We ran r2SCAN on Sr6PtAs in R-3 and found that its highest magnetic moment on any atom is 0.06 μB, its magnetic polarization J is 0.04 T, its unsigned degree of spin polarisation at EF is 22 % and its energetic preference for ferromagnetism over the lowest-lying alternative ordering is 7 meV per magnetic atom.
We ran r2SCAN on IrCeSi2 in #63 and found that its highest magnetic moment on any atom is 0.66 μB, its magnetic polarization J is 0.00 T, its unsigned degree of spin polarisation at EF is 0.0 % and its energetic preference for ferromagnetism over the lowest-lying alternative ordering is -4.9 meV per magnetic atom.
When SnCrCs2Br6 in #123 is calculated with r2SCAN+rVV10, the highest magnetic moment on any atom is 3.61 μB and the magnetic polarization J is 0.14 T.
When PdK2P2 in #63 is calculated with r2SCAN+rVV10, the highest magnetic moment on any atom is 0.10 μB, the magnetic polarization J is 0.06 T and the unsigned degree of spin polarisation at EF is 24 %.
We ran r2SCAN on Fe2Ca2N3 in #12 and found that its highest magnetic moment on any atom is 2.84 μB, its magnetic polarization J is 0.00 T and its energetic preference for ferromagnetism over the lowest-lying alternative ordering is -519 meV per magnetic atom.
When Ni2SrKP2 in #164 is calculated with r2SCAN (remark: the magnetic order is undecided), the highest magnetic moment on any atom is 0.35 μB, the magnetic polarization J is 0.10 T, the unsigned degree of spin polarisation at EF is 42 % and the energetic preference for ferromagnetism over the lowest-lying alternative ordering is 0.0 meV per magnetic atom.
When Cu2NaS2 in #166 is calculated with r2SCAN+rVV10, the highest magnetic moment on any atom is 0.06 μB, the magnetic polarization J is 0.02 T, the unsigned degree of spin polarisation at EF is 7 % and the energetic preference for ferromagnetism over the lowest-lying alternative ordering is 1 meV per magnetic atom.
We ran r2SCAN+U on MnBeF4 in #121 and found that its highest magnetic moment on any atom is 4.33 μB, its magnetic polarization J is 0.00 T and its energetic preference for ferromagnetism over the lowest-lying alternative ordering is -10 meV per magnetic atom.